DFT (PBE) predicts that Sr2HfSnO6 (Fm-3m, #225) has a ΔHf of -2.77 eV atom⁻¹. DFT (PBEsol) gives In3AlP4 (P3m1, #156) a ρ_calc of 4.279 g/cm³, an average nearest-neighbor distance of 2.471 angstrom, an a-axis lattice constant of 4.071 angstrom, a unit-cell parameter c of 13.39 angstrom and an average first-shell bond length around the P site of 2.496 angstrom. DFT (PBE) predicts that CoPtPd2Si4 (Pm, #6) (uniaxial strain ε = +1.5% along [001]) has an a-axis lattice constant of 5.508 angstrom, a b-axis length of 3.416 angstrom, a unit-cell parameter c of 6.098 angstrom, a ρ_calc of 8.383 g/cm³, an average nearest-neighbor distance of 2.382 angstrom and a shortest center-to-vertex distance in the Pd coordination polyhedron of 2.420 angstrom. DFT (PBEsol) predicts that a sheet of W2MoS6 (+2.4% uniaxial strain along a shortest lattice vector) has an ionization energy of 5.85 eV. PBE+D3(BJ) predicts that Hg2ZnTe3 (C2, #5) has a ΔHf of -0.15 eV atom⁻¹. When unstrained CdTe (zincblende, F-43m) is measured, the band gap is 1.56 eV (300 K). HSE06@PBE predicts that CdTe (+4.5% shear deformation between [110] and [001]) has a computed band gap of 1.32 eV. PET-OMAD-S+D3(BJ) (machine-learned potential) gives Al2PAs (P-4m2, #115) (lattice parameters set to Ga2PAs values) a polycrystalline shear modulus in the Voigt-Reuss-Hill approximation of 37.82 GPa, a Young's modulus E in the Hill approximation of 98.80 GPa, a c11 of 145.2 GPa, a c12 of 41.35 GPa, a c13 of 68.51 GPa and a c33 of 117.5 GPa. GLLB-SC gives Mo4Te7S (Cm, #8) a computed lowest direct bandgap of 1.084 eV.